formula  symmetry  system  theory  result
B$_{2}$PN  Cmm2  Pmm2 configuration, 67% heteroatomic pairs  r2SCAN+rVV10  volume 12.9 Å³ per atom
LaZr$_{2}$Ge  Cmcm  -  HSE06 hybrid DFT  density of states within about 0.2 eV of the Fermi level 0.792 states/eV per atom